{"formula": "MnRh", "sg": "Pm-3m", "xc": "r²SCAN+rVV10", "stiffness matrix element C44 [GPa]": 112.9, "largest single-site spin moment (m_max) [μB]": 3.706, "isotropic Poisson ratio (VRH)": 0.293, "longitudinal sound speed in the polycrystalline material [km s⁻¹]": 5.749, "vt (polycrystal) [km s⁻¹]": 3.109, "Debye temperature ΘD from the average sound velocity [K]": 431.4, "experimental value": "MnRh (tetragonal CuAu (L1_0) type, P4/mmm): ordered moment 2.3 μB (for Mn, 77 K, neutron diffraction)"}